Simulation summary

InGaP₂ [P3m1] by HSE06 => volume 23.0 Å³ per atom